hexagonal In2Se (indium selenide) (P6_3/mmc) by r2SCAN => unit-cell edge length a 4.145 Å, lattice parameter c 11.29 Å, ρ 6.101 g/cc, average nearest-neighbor distance 2.976 Å, minimum nearest-neighbour distance 2.976 Å [experiment: In2Se (phase not stated): density 6.17 g/cm³]